Calculated properties

At the r2SCAN meta-GGA level, Fe at the Ga position in cubic gallium arsenide shows a nearest-neighbour Fe–As distance, charge state 0 of 2.42 Å, a Δr(Fe) from the lattice site, q = 0 of 0.05 Å, a nearest-neighbour Fe–As distance, charge state -1 of 2.41 Å and a Δr(Fe) from the lattice site, q = -1 of 0.06 Å.

At the HSE06 hybrid DFT level, Fe at the B position in c-boron arsenide shows a nearest-neighbour Fe–As distance, charge state +1 of 2.30 Å, a Δr(Fe) from the lattice site, q = +1 of 0.06 Å, a nearest-neighbour Fe–As distance, charge state 0 of 2.25 Å, a Δr(Fe) from the lattice site, q = 0 of 0.04 Å, a nearest-neighbour Fe–As distance, charge state -1 of 2.25 Å and a Δr(Fe) from the lattice site, q = -1 of 0.03 Å.